Calculated properties

formula & system & functional & remark & result \\
\hline
gaseous BeCl2 & name: beryllium dichloride & G0W0@ωB97X-D3(BJ)//ωB97X-D3(BJ) & - & negative of the energy of occupied level 1 relative to vacuum, counted from the highest, degenerate levels grouped 12.4 eV \\
gaseous CrCp2 & name: bis(cyclopentadienyl)chromium & G0W0@ωB97X-D3(BJ)//ωB97X-D3(BJ) & not checked against measurements & negative of the energy of occupied level 1 relative to vacuum, counted from the highest, degenerate levels grouped 5.4 eV; negative of the energy of occupied level 2 relative to vacuum, counted from the highest, degenerate levels grouped 6.5 eV; negative of the energy of occupied level 3 relative to vacuum, counted from the highest, degenerate levels grouped 7.0 eV; negative of the energy of occupied level 4 relative to vacuum, counted from the highest, degenerate levels grouped 7.9 eV; negative of the energy of occupied level 5 relative to vacuum, counted from the highest, degenerate levels grouped 8.8 eV; negative of the energy of occupied level 6 relative to vacuum, counted from the highest, degenerate levels grouped 9.1 eV \\
gaseous ZnMe(OEt) & name: ethoxo(methyl)zinc & G0W0@ωB97X-D3(BJ)//ωB97X-D3(BJ) & - & negative of the energy of occupied level 1 relative to vacuum, counted from the highest, degenerate levels grouped 9.6 eV \\
gaseous W(CF3)Cl5 & name: pentachloro(trifluoromethyl)tungsten & G0W0@ωB97X-D3(BJ)//ωB97X-D3(BJ) & not checked against measurements & negative of the energy of occupied level 1 relative to vacuum, counted from the highest, degenerate levels grouped 10.7 eV; negative of the energy of occupied level 2 relative to vacuum, counted from the highest, degenerate levels grouped 11.4 eV; negative of the energy of occupied level 3 relative to vacuum, counted from the highest, degenerate levels grouped 11.5 eV; negative of the energy of occupied level 4 relative to vacuum, counted from the highest, degenerate levels grouped 11.9 eV; negative of the energy of occupied level 5 relative to vacuum, counted from the highest, degenerate levels grouped 12.1 eV; negative of the energy of occupied level 6 relative to vacuum, counted from the highest, degenerate levels grouped 13.1 eV \\
gaseous GaCpCl2 & name: dichloro(cyclopentadienyl)gallium & G0W0@ωB97X-D3(BJ)//ωB97X-D3(BJ) & - & negative of the energy of occupied level 1 relative to vacuum, counted from the highest, degenerate levels grouped 9.4 eV \\
gaseous Ni(CO)3(PH3) & name: tricarbonyl(phosphine)nickel & G0W0@ωB97X-D3(BJ)//ωB97X-D3(BJ) & not checked against measurements & negative of the energy of occupied level 1 relative to vacuum, counted from the highest, degenerate levels grouped 8.0 eV; negative of the energy of occupied level 2 relative to vacuum, counted from the highest, degenerate levels grouped 8.0 eV; negative of the energy of occupied level 3 relative to vacuum, counted from the highest, degenerate levels grouped 9.0 eV; negative of the energy of occupied level 4 relative to vacuum, counted from the highest, degenerate levels grouped 11.8 eV; negative of the energy of occupied level 5 relative to vacuum, counted from the highest, degenerate levels grouped 14.3 eV; negative of the energy of occupied level 6 relative to vacuum, counted from the highest, degenerate levels grouped 14.6 eV \\
gaseous CH2Cl & name: chloromethyl radical & G0W0@ωB97X-D3(BJ)//ωB97X-D3(BJ) & not checked against measurements & negative of the energy of occupied level 1 relative to vacuum, counted from the highest, degenerate levels grouped 8.9 eV; negative of the energy of occupied level 2 relative to vacuum, counted from the highest, degenerate levels grouped 11.9 eV; negative of the energy of occupied level 3 relative to vacuum, counted from the highest, degenerate levels grouped 12.7 eV; negative of the energy of occupied level 4 relative to vacuum, counted from the highest, degenerate levels grouped 13.7 eV; negative of the energy of occupied level 5 relative to vacuum, counted from the highest, degenerate levels grouped 15.4 eV; negative of the energy of occupied level 6 relative to vacuum, counted from the highest, degenerate levels grouped 16.5 eV \\
gaseous Rh(EtCp) & name: (ethylcyclopentadienyl)rhodium & G0W0@ωB97X-D3(BJ)//ωB97X-D3(BJ) & not checked against measurements & negative of the energy of occupied level 1 relative to vacuum, counted from the highest, degenerate levels grouped 6.5 eV; negative of the energy of occupied level 2 relative to vacuum, counted from the highest, degenerate levels grouped 7.3 eV; negative of the energy of occupied level 3 relative to vacuum, counted from the highest, degenerate levels grouped 7.9 eV; negative of the energy of occupied level 4 relative to vacuum, counted from the highest, degenerate levels grouped 8.2 eV; negative of the energy of occupied level 5 relative to vacuum, counted from the highest, degenerate levels grouped 8.5 eV; negative of the energy of occupied level 6 relative to vacuum, counted from the highest, degenerate levels grouped 8.8 eV \\
gaseous AlH2(NH3) & name: amminedihydridoaluminium & G0W0@ωB97X-D3(BJ)//ωB97X-D3(BJ) & not checked against measurements & negative of the energy of occupied level 1 relative to vacuum, counted from the highest, degenerate levels grouped 6.6 eV; negative of the energy of occupied level 2 relative to vacuum, counted from the highest, degenerate levels grouped 10.1 eV; negative of the energy of occupied level 3 relative to vacuum, counted from the highest, degenerate levels grouped 10.4 eV; negative of the energy of occupied level 4 relative to vacuum, counted from the highest, degenerate levels grouped 11.7 eV; negative of the energy of occupied level 5 relative to vacuum, counted from the highest, degenerate levels grouped 12.1 eV; negative of the energy of occupied level 6 relative to vacuum, counted from the highest, degenerate levels grouped 15.3 eV \\
gaseous AsH2(NMe2) & name: (dimethylamino)arsine & G0W0@ωB97X-D3(BJ)//ωB97X-D3(BJ) & - & negative of the energy of occupied level 1 relative to vacuum, counted from the highest, degenerate levels grouped 8.8 eV; negative of the energy of occupied level 2 relative to vacuum, counted from the highest, degenerate levels grouped 9.9 eV; negative of the energy of occupied level 3 relative to vacuum, counted from the highest, degenerate levels grouped 12.4 eV; negative of the energy of occupied level 4 relative to vacuum, counted from the highest, degenerate levels grouped 12.9 eV; negative of the energy of occupied level 5 relative to vacuum, counted from the highest, degenerate levels grouped 13.2 eV; negative of the energy of occupied level 6 relative to vacuum, counted from the highest, degenerate levels grouped 14.1 eV \\
gaseous WMe5 & name: pentamethyltungsten & G0W0@ωB97X-D3(BJ)//ωB97X-D3(BJ) & not checked against measurements & negative of the energy of occupied level 1 relative to vacuum, counted from the highest, degenerate levels grouped 6.7 eV; negative of the energy of occupied level 2 relative to vacuum, counted from the highest, degenerate levels grouped 9.4 eV; negative of the energy of occupied level 3 relative to vacuum, counted from the highest, degenerate levels grouped 10.1 eV; negative of the energy of occupied level 4 relative to vacuum, counted from the highest, degenerate levels grouped 10.7 eV; negative of the energy of occupied level 5 relative to vacuum, counted from the highest, degenerate levels grouped 11.7 eV; negative of the energy of occupied level 6 relative to vacuum, counted from the highest, degenerate levels grouped 12.4 eV \\
gaseous TeF4 & name: tellurium tetrafluoride & G0W0@ωB97X-D3(BJ)//ωB97X-D3(BJ) & - & negative of the energy of occupied level 1 relative to vacuum, counted from the highest, degenerate levels grouped 12.9 eV \\
gaseous ZnMe(StBu) & name: (tert-butanethiolato)(methyl)zinc & G0W0@ωB97X-D3(BJ)//ωB97X-D3(BJ) & - & negative of the energy of occupied level 1 relative to vacuum, counted from the highest, degenerate levels grouped 8.6 eV \\
gaseous GaO(OH) & name: hydroxooxogallium & G0W0@ωB97X-D3(BJ)//ωB97X-D3(BJ) & - & negative of the energy of occupied level 1 relative to vacuum, counted from the highest, degenerate levels grouped 10.3 eV \\
gaseous Y(NEtMe)2(OH) & name: bis(ethylmethylamido)(hydroxo)yttrium & G0W0@ωB97X-D3(BJ)//ωB97X-D3(BJ) & not checked against measurements & negative of the energy of occupied level 1 relative to vacuum, counted from the highest, degenerate levels grouped 7.6 eV; negative of the energy of occupied level 2 relative to vacuum, counted from the highest, degenerate levels grouped 7.8 eV; negative of the energy of occupied level 3 relative to vacuum, counted from the highest, degenerate levels grouped 9.9 eV; negative of the energy of occupied level 4 relative to vacuum, counted from the highest, degenerate levels grouped 10.3 eV; negative of the energy of occupied level 5 relative to vacuum, counted from the highest, degenerate levels grouped 10.8 eV; negative of the energy of occupied level 6 relative to vacuum, counted from the highest, degenerate levels grouped 12.0 eV \\
gaseous InCl(NMe2) & name: chloro(dimethylamido)indium & G0W0@ωB97X-D3(BJ)//ωB97X-D3(BJ) & not checked against measurements & negative of the energy of occupied level 1 relative to vacuum, counted from the highest, degenerate levels grouped 8.5 eV; negative of the energy of occupied level 2 relative to vacuum, counted from the highest, degenerate levels grouped 10.1 eV; negative of the energy of occupied level 3 relative to vacuum, counted from the highest, degenerate levels grouped 10.7 eV; negative of the energy of occupied level 4 relative to vacuum, counted from the highest, degenerate levels grouped 10.8 eV; negative of the energy of occupied level 5 relative to vacuum, counted from the highest, degenerate levels grouped 11.2 eV; negative of the energy of occupied level 6 relative to vacuum, counted from the highest, degenerate levels grouped 12.7 eV \\
gaseous B(SiH3)2 & name: bis(silyl)boron & G0W0@ωB97X-D3(BJ)//ωB97X-D3(BJ) & not checked against measurements & negative of the energy of occupied level 1 relative to vacuum, counted from the highest, degenerate levels grouped 7.8 eV; negative of the energy of occupied level 2 relative to vacuum, counted from the highest, degenerate levels grouped 10.9 eV; negative of the energy of occupied level 3 relative to vacuum, counted from the highest, degenerate levels grouped 11.2 eV; negative of the energy of occupied level 4 relative to vacuum, counted from the highest, degenerate levels grouped 12.6 eV; negative of the energy of occupied level 5 relative to vacuum, counted from the highest, degenerate levels grouped 12.9 eV; negative of the energy of occupied level 6 relative to vacuum, counted from the highest, degenerate levels grouped 13.9 eV \\
gaseous Ta(NEt)I3 & name: (ethylimido)triiodotantalum & G0W0@ωB97X-D3(BJ)//ωB97X-D3(BJ) & not checked against measurements & negative of the energy of occupied level 1 relative to vacuum, counted from the highest, degenerate levels grouped 9.3 eV; negative of the energy of occupied level 2 relative to vacuum, counted from the highest, degenerate levels grouped 9.6 eV; negative of the energy of occupied level 3 relative to vacuum, counted from the highest, degenerate levels grouped 10.4 eV; negative of the energy of occupied level 4 relative to vacuum, counted from the highest, degenerate levels grouped 10.5 eV; negative of the energy of occupied level 5 relative to vacuum, counted from the highest, degenerate levels grouped 11.0 eV; negative of the energy of occupied level 6 relative to vacuum, counted from the highest, degenerate levels grouped 11.3 eV \\
gaseous Ga(EtCp)Me & name: (ethylcyclopentadienyl)(methyl)gallium & G0W0@ωB97X-D3(BJ)//ωB97X-D3(BJ) & not checked against measurements & negative of the energy of occupied level 1 relative to vacuum, counted from the highest, degenerate levels grouped 6.8 eV; negative of the energy of occupied level 2 relative to vacuum, counted from the highest, degenerate levels grouped 8.1 eV; negative of the energy of occupied level 3 relative to vacuum, counted from the highest, degenerate levels grouped 8.5 eV; negative of the energy of occupied level 4 relative to vacuum, counted from the highest, degenerate levels grouped 8.6 eV; negative of the energy of occupied level 5 relative to vacuum, counted from the highest, degenerate levels grouped 10.6 eV; negative of the energy of occupied level 6 relative to vacuum, counted from the highest, degenerate levels grouped 11.4 eV \\
gaseous CrO2Me2 & name: dimethyldioxochromium & G0W0@ωB97X-D3(BJ)//ωB97X-D3(BJ) & not checked against measurements & negative of the energy of occupied level 1 relative to vacuum, counted from the highest, degenerate levels grouped 11.1 eV; negative of the energy of occupied level 2 relative to vacuum, counted from the highest, degenerate levels grouped 11.3 eV; negative of the energy of occupied level 3 relative to vacuum, counted from the highest, degenerate levels grouped 11.5 eV; negative of the energy of occupied level 4 relative to vacuum, counted from the highest, degenerate levels grouped 12.8 eV; negative of the energy of occupied level 5 relative to vacuum, counted from the highest, degenerate levels grouped 13.1 eV; negative of the energy of occupied level 6 relative to vacuum, counted from the highest, degenerate levels grouped 13.9 eV \\
gaseous SiH3(iPr-amd) & name: (N,N'-diisopropylacetamidinato)silane & G0W0@ωB97X-D3(BJ)//ωB97X-D3(BJ) & - & negative of the energy of occupied level 1 relative to vacuum, counted from the highest, degenerate levels grouped 8.3 eV; negative of the energy of occupied level 2 relative to vacuum, counted from the highest, degenerate levels grouped 9.2 eV; negative of the energy of occupied level 3 relative to vacuum, counted from the highest, degenerate levels grouped 11.0 eV; negative of the energy of occupied level 4 relative to vacuum, counted from the highest, degenerate levels grouped 11.3 eV; negative of the energy of occupied level 5 relative to vacuum, counted from the highest, degenerate levels grouped 12.1 eV; negative of the energy of occupied level 6 relative to vacuum, counted from the highest, degenerate levels grouped 12.3 eV \\
gaseous GeMe3I & name: iodotrimethylgermane & G0W0@ωB97X-D3(BJ)//ωB97X-D3(BJ) & - & negative of the energy of occupied level 1 relative to vacuum, counted from the highest, degenerate levels grouped 9.3 eV; negative of the energy of occupied level 2 relative to vacuum, counted from the highest, degenerate levels grouped 10.6 eV; negative of the energy of occupied level 3 relative to vacuum, counted from the highest, degenerate levels grouped 11.2 eV; negative of the energy of occupied level 4 relative to vacuum, counted from the highest, degenerate levels grouped 14.2 eV; negative of the energy of occupied level 5 relative to vacuum, counted from the highest, degenerate levels grouped 14.7 eV; negative of the energy of occupied level 6 relative to vacuum, counted from the highest, degenerate levels grouped 16.3 eV \\
gaseous WCl4Br & name: bromotetrachlorotungsten & G0W0@ωB97X-D3(BJ)//ωB97X-D3(BJ) & not checked against measurements & negative of the energy of occupied level 1 relative to vacuum, counted from the highest, degenerate levels grouped 8.7 eV; negative of the energy of occupied level 2 relative to vacuum, counted from the highest, degenerate levels grouped 10.6 eV; negative of the energy of occupied level 3 relative to vacuum, counted from the highest, degenerate levels grouped 10.9 eV; negative of the energy of occupied level 4 relative to vacuum, counted from the highest, degenerate levels grouped 11.3 eV; negative of the energy of occupied level 5 relative to vacuum, counted from the highest, degenerate levels grouped 11.3 eV; negative of the energy of occupied level 6 relative to vacuum, counted from the highest, degenerate levels grouped 11.7 eV \\
gaseous SbO(OH)2 & name: dihydroxooxoantimony & G0W0@ωB97X-D3(BJ)//ωB97X-D3(BJ) & not checked against measurements & negative of the energy of occupied level 1 relative to vacuum, counted from the highest, degenerate levels grouped 10.9 eV; negative of the energy of occupied level 2 relative to vacuum, counted from the highest, degenerate levels grouped 11.6 eV; negative of the energy of occupied level 3 relative to vacuum, counted from the highest, degenerate levels grouped 12.2 eV; negative of the energy of occupied level 4 relative to vacuum, counted from the highest, degenerate levels grouped 12.6 eV; negative of the energy of occupied level 5 relative to vacuum, counted from the highest, degenerate levels grouped 13.2 eV; negative of the energy of occupied level 6 relative to vacuum, counted from the highest, degenerate levels grouped 13.6 eV \\
gaseous InEt3 & name: triethylindium & G0W0@ωB97X-D3(BJ)//ωB97X-D3(BJ) & - & negative of the energy of occupied level 1 relative to vacuum, counted from the highest, degenerate levels grouped 8.6 eV \\
gaseous ZrCl3(OMe) & name: trichloro(methoxo)zirconium & G0W0@ωB97X-D3(BJ)//ωB97X-D3(BJ) & not checked against measurements & negative of the energy of occupied level 1 relative to vacuum, counted from the highest, degenerate levels grouped 11.6 eV; negative of the energy of occupied level 2 relative to vacuum, counted from the highest, degenerate levels grouped 11.6 eV; negative of the energy of occupied level 3 relative to vacuum, counted from the highest, degenerate levels grouped 12.2 eV; negative of the energy of occupied level 4 relative to vacuum, counted from the highest, degenerate levels grouped 12.3 eV; negative of the energy of occupied level 5 relative to vacuum, counted from the highest, degenerate levels grouped 12.7 eV; negative of the energy of occupied level 6 relative to vacuum, counted from the highest, degenerate levels grouped 13.1 eV \\
gaseous Ti(O)H2 & name: dihydridooxotitanium & G0W0@ωB97X-D3(BJ)//ωB97X-D3(BJ) & not checked against measurements & negative of the energy of occupied level 1 relative to vacuum, counted from the highest, degenerate levels grouped 10.7 eV; negative of the energy of occupied level 2 relative to vacuum, counted from the highest, degenerate levels grouped 11.4 eV; negative of the energy of occupied level 3 relative to vacuum, counted from the highest, degenerate levels grouped 12.6 eV; negative of the energy of occupied level 4 relative to vacuum, counted from the highest, degenerate levels grouped 12.7 eV; negative of the energy of occupied level 5 relative to vacuum, counted from the highest, degenerate levels grouped 27.6 eV \\
gaseous ZrH2F2 & name: difluorodihydridozirconium & G0W0@ωB97X-D3(BJ)//ωB97X-D3(BJ) & not checked against measurements & negative of the energy of occupied level 1 relative to vacuum, counted from the highest, degenerate levels grouped 11.3 eV; negative of the energy of occupied level 2 relative to vacuum, counted from the highest, degenerate levels grouped 11.7 eV; negative of the energy of occupied level 3 relative to vacuum, counted from the highest, degenerate levels grouped 15.2 eV; negative of the energy of occupied level 4 relative to vacuum, counted from the highest, degenerate levels grouped 15.6 eV; negative of the energy of occupied level 5 relative to vacuum, counted from the highest, degenerate levels grouped 16.2 eV; negative of the energy of occupied level 6 relative to vacuum, counted from the highest, degenerate levels grouped 35.5 eV \\
gaseous InCl(NMe2)2 & name: chlorobis(dimethylamido)indium & G0W0@ωB97X-D3(BJ)//ωB97X-D3(BJ) & - & negative of the energy of occupied level 1 relative to vacuum, counted from the highest, degenerate levels grouped 8.1 eV \\
gaseous GeH(OMe)3 & name: trimethoxygermane & G0W0@ωB97X-D3(BJ)//ωB97X-D3(BJ) & - & negative of the energy of occupied level 1 relative to vacuum, counted from the highest, degenerate levels grouped 10.7 eV; negative of the energy of occupied level 2 relative to vacuum, counted from the highest, degenerate levels grouped 10.9 eV; negative of the energy of occupied level 3 relative to vacuum, counted from the highest, degenerate levels grouped 11.6 eV; negative of the energy of occupied level 4 relative to vacuum, counted from the highest, degenerate levels grouped 12.5 eV; negative of the energy of occupied level 5 relative to vacuum, counted from the highest, degenerate levels grouped 13.7 eV; negative of the energy of occupied level 6 relative to vacuum, counted from the highest, degenerate levels grouped 15.0 eV \\
gaseous Cu(vtms) & name: (vinyltrimethylsilane)copper & G0W0@ωB97X-D3(BJ)//ωB97X-D3(BJ) & not checked against measurements & negative of the energy of occupied level 1 relative to vacuum, counted from the highest, degenerate levels grouped 5.8 eV; negative of the energy of occupied level 2 relative to vacuum, counted from the highest, degenerate levels grouped 8.5 eV; negative of the energy of occupied level 3 relative to vacuum, counted from the highest, degenerate levels grouped 8.8 eV; negative of the energy of occupied level 4 relative to vacuum, counted from the highest, degenerate levels grouped 9.0 eV; negative of the energy of occupied level 5 relative to vacuum, counted from the highest, degenerate levels grouped 10.9 eV; negative of the energy of occupied level 6 relative to vacuum, counted from the highest, degenerate levels grouped 11.2 eV \\
gaseous Ni(C2H4) & name: (ethylene)nickel & G0W0@ωB97X-D3(BJ)//ωB97X-D3(BJ) & not checked against measurements & negative of the energy of occupied level 1 relative to vacuum, counted from the highest, degenerate levels grouped 6.6 eV; negative of the energy of occupied level 2 relative to vacuum, counted from the highest, degenerate levels grouped 6.9 eV; negative of the energy of occupied level 3 relative to vacuum, counted from the highest, degenerate levels grouped 7.2 eV; negative of the energy of occupied level 4 relative to vacuum, counted from the highest, degenerate levels grouped 7.9 eV; negative of the energy of occupied level 5 relative to vacuum, counted from the highest, degenerate levels grouped 10.5 eV; negative of the energy of occupied level 6 relative to vacuum, counted from the highest, degenerate levels grouped 12.6 eV \\